According to DFT (PBE), Sn2PtS3Se3 in #8 (remark: doubtful: it includes the strain energy of another functional's geometry) has an energy of formation of -0.34 eV/atom.
According to SevenNet-l3i5 (machine-learned potential), FeNi3O4 in #221 (remark: not the ground state) has a volume of 9.7 Å³/atom.
At the DFT (PBE) level, MgCd3O4 (0 1 0) in #8 (8.9-Å-thick slab) shows a mean distance to the nearest neighbour of 2.066 Å, a distance between the film's outermost nuclei of 7.455 Å and a shortest distance between two atoms of 1.907 Å.
According to DFT (LDA), Fe2PtNi9 in Cmmm (remark: doubtful: it includes the strain energy of another functional's geometry) has an energy of formation of -0.05 eV/atom.